Simulation summary

cubic LiMg2Ag (#225) by PBE -> density of states N(E) averaged over approximately EF ± 0.2 eV 0.343 states/eV per atom, average electron speed at the Fermi level 10.37 10⁵ m/s, Hill shear modulus 25.87 GPa, aggregate Young's modulus Y (VRH) 65.32 GPa, stiffness matrix element C11 62.09 GPa, stiffness matrix element C12 37.65 GPa
cubic HgY (#221) by PBE -> density of states N(E) averaged over approximately EF ± 0.2 eV 1.058 states/eV per atom, average electron speed at the Fermi level 3.550 10⁵ m/s, Hill shear modulus 27.35 GPa, aggregate Young's modulus Y (VRH) 72.03 GPa, stiffness matrix element C11 89.95 GPa, stiffness matrix element C12 53.30 GPa
monoclinic MgZn2 (#12) by PBE -> density of states N(E) averaged over approximately EF ± 0.2 eV 0.297 states/eV per atom, ΔE relative to P63/mmc 86.66 meV/atom
rhombohedral Hf2W2C3 (#166), +0.5% strain applied along the [0001] axis by PBE -> density of states N(E) averaged over approximately EF ± 0.2 eV 0.483 states/eV per atom, ΔE vs. the undeformed cell 0.307 meV/atom, uniaxial stress σ (positive in tension) 1.520 GPa
tetragonal Sr2HfMnO6 (#123), -2.4% biaxial strain parallel to (001) by PBEsol (remark: not the ground state; doubtful) -> density of states N(E) averaged over approximately EF ± 0.2 eV 0.099 states/eV per atom, spin polarization near the Fermi level 90.79 %
orthorhombic HfZr2Ni3Al3 (#38) by PBEsol -> density of states N(E) averaged over approximately EF ± 0.2 eV 0.491 states/eV per atom
monoclinic PdNi3Si4 (#6) by PBEsol -> density of states N(E) averaged over approximately EF ± 0.2 eV 0.290 states/eV per atom
AuInTe2 (P3m1) by LDA -> density of states N(E) averaged over approximately EF ± 0.2 eV 0.249 states/eV per atom